First-principles data

At the CCSD(T)//ωB97X-D3(BJ) level, the gas-phase ion-pair formation e⁻ + TiF2(NMe2) → TiF2⁺ + NMe2⁻ + e⁻ (remark: not checked against measurements) shows a 0 K thermochemical threshold energy of 11.28 eV.
At the r²SCAN with HSE06 band edges level, the Li_i defect in β-gallium oxide (using elemental reference phases for the atomic chemical potentials) (remark: a lower state may be missing; not checked against measurements) shows a defect formation enthalpy with the Fermi energy at midgap of -1.78 eV and a thermodynamically stable charge state at E_F = E_VBM + E_g/2 of 1 e.
At the r²SCAN molecular dynamics level, the recoil ejection of F from the surface of (100) silicon substrate, originally bare with buckled dimers in a p(2×2) pattern, that has taken up 13.5 × 10¹⁴ F atoms cm⁻² (individual trajectory of fluorine recoiling perpendicularly outward from the very top of the slab, initial kinetic energy 7.563 eV, 1 F–Si bond to the surface, 0 K, 1.18 nm² cell) shows a fluorine height increase Δh at 6.35 fs of 0.54 Å, a fluorine height increase Δh at 13.66 fs of 1.06 Å, a fluorine height increase Δh at 22.48 fs of 1.58 Å, a fluorine height increase Δh at 33.31 fs of 2.08 Å, a fluorine height increase Δh at 46.34 fs of 2.56 Å and a fluorine height increase Δh at 61.37 fs of 3.01 Å.
At the vdW-DF2 level, MoO2Cl2 adsorbed on bare Mo(110) (coverage 0.89 per nm², reacted: split into MoCl (on Mo), 2 × O (on Mo) and Cl (on Mo), 2 Mo-O and 1 Mo-Cl bonds opened) (remark: the same calculation in r2SCAN+rVV10 missed its lab check; other products may be lower) shows an energy of reactive adsorption from the gas phase, negative for exothermic adsorption of -4.10 eV.
According to HSE06 ΔSCF on r²SCAN+rVV10 geometries, an O atom (in a molecule with no bond to the surface; bonded to H and P; donating an H bond to O; one of 2 alike) of intact adsorbed BuPO3H2 on α-cristobalite SiO2(101) with 4.9 Q³ silanols/nm² (surface concentration Γ = 0.61 nm⁻²) (remark: not checked against measurements) has a core-level O 1s binding-energy shift (relative to O bonded to H and P in gaseous BuPO3H2) of -0.80 eV.
According to ωB97M-V//ωB97X-D3(BJ), the electron-induced loss of a singly charged hydrogen cation from gas-phase CH2FCHF2 leaving neutral CH2FCF2 and 2 free electrons (parent molecule: 1,1,2-trifluoroethane) has a 0 K thermochemical threshold energy of 17.74 eV.
At the RPBE//rev-vdW-DF2 level, H–O bond cleavage in adsorbed OH on Ru(10-15), leaving H* and O* shows an activation energy from the adsorbed reactant of 1.01 eV.
According to rev-vdW-DF2//r²SCAN+rVV10, benzenethiol adsorbed on non-crystalline Si3N4 with 4.3 surface NH2 and 4.3 surface NH per square nanometer (slab cell with a surface area of 1.16 nm²) (remark: not checked against measurements; one patch of a glass that a learned potential made; the slab has a lower form) has an adsorption energy of the intact molecule, negative when bound of -0.75 eV.
At the transition-state theory on rev-vdW-DF2//r²SCAN+rVV10 level, the reaction [C5H7O2]* + WCl5 → Cl* + [C5H7O2]WCl4* at a full inhibitor layer of acetylacetone (enol) (bound by Hacac + OH* → C5H7O2* + H2O; 3.6 per nm²), less one molecule per cell, on amorphous Al2O3 with 7.2 OH per nm² (1.11 nm² cell, gas at 10 Pa) (remark: not checked against measurements; a surface atom is drawn up, over an unknown barrier; from a constrained structure, not a true saddle; one patch of a glass that a learned potential made; the slab has a lower form; with estimated vibrations) shows a lg(k/s⁻¹) for the reaction starting from the adsorbed state, 400 °C of 10.1.
According to PBEsol on HSE06 geometries, the Mo_Hf defect in baddeleyite-type hafnium oxide (charge -1, spin 3/2, about C1 symmetry, nucleus: Hf with 7 O at 2.03 to 2.24 Å, 3.35 Å from the atom with the most spin) has a net spin within the atom's Voronoi cell of 0.014 electrons.
According to r2SCAN meta-GGA, a Ga atom (with a share of the trapped electrons; neighbours O at 1.86, 1.88 and 2.12 Å; nearest metal Zn at 2.49 Å; 1.48 Å from the defect) at an O vacancy (charge 0; the missing O was bonded to 1 Ga and 2 Zn; nearest metals Zn at 1.4 Å, Ga at 1.5 Å, Zn at 2.2 Å, Ga at 3.2 Å and Ga at 3.5 Å) in amorphous Ga-Zn oxide (Ga:Zn = 1:2) (remark: such values missed their lab check; a learned potential made the glass) has a ⁷¹Ga quadrupolar coupling constant C_Q of 29.8 MHz and a η (EFG) of 0.75.
At the B3LYP-D4/C-PCM with no outer waters level, [La(C2H3O2)(H2O)8]²⁺ in aqueous solution (tricapped trigonal prismatic, singlet, ligand bound by 1 carboxyl O; ligand, in any protonation state: acetate) shows a bond length r(La–O) to the ligand's carboxyl group of 2.588 Å, a minimum La–O(H2O) bond distance of 2.646 Å and a length of the longest lanthanum–water bond of 2.690 Å.
At the harmonic transition-state theory on r²SCAN+rVV10//rev-vdW-DF2 level, SiHOH_ads → SiOH_ads + H_ads on silicon-terminated Mo3Si(110) (remark: the same calculation in rev-vdW-DF2 missed its lab check on barriers) shows a log₁₀ of the forward rate constant k_f (s⁻¹) at 200 °C of 10.1, a log₁₀ of the forward rate constant k_f (s⁻¹) at 300 °C of 10.7 and a log₁₀ of the forward rate constant k_f (s⁻¹) at 400 °C of 11.1.
At the transition-state theory on r²SCAN+rVV10 level, the reaction Si-H + HBr → Si-Br + H2 of one molecule with one Si-H bond in hydrogenated amorphous silicon nitride (SiN:H) with 20% H (modelled as Si44N62H26) (at one 1.48 Å bond picked for a low product, with the attacked Si bonded to 1 H and 3 N, and the leaving H to 1 Si) (remark: not checked against measurements; the glass is a bond-switching model; no tunnelling or back reaction) shows a base-10 logarithm of the ZPE-inclusive rate prefactor in s⁻¹ at 900 °C of 12.8.
At the r²SCAN+rVV10 level, In-doped wurtzite AlN with In on 8.33% of cation sites ((0001) film, biaxial strain ε = +3%, one Al44In4N48 quasirandom cell, lowest-lying unconstrained +P to −P path found, 48 f.u.) (remark: not checked against measurements) shows a polarization switching barrier of 78.3 meV per formula unit.
According to r²SCAN ΔSCF, the N_O–Ga_Zn complex in InGaZnO4 (IGZO) (No. 10) (Ga and Zn ordered in rows, charge 0, on the O site with 2 Ga at 1.89 to 1.90 Å and 2 Zn at 1.99 to 2.34 Å, atom: Ga with 4 O at 1.90 to 2.00 Å and 1 N at 2.00 Å, part of the defect) (remark: such values missed their lab check, which had only other elements) has a change in gallium 2p binding energy from its perfect-crystal value of -0.28 eV, an initial-state contribution to the Ga 2p core-level shift relative to the perfect crystal of -0.19 eV and a core-hole screening component of the gallium 2p XPS chemical shift vs. the defect-free crystal of -0.09 eV.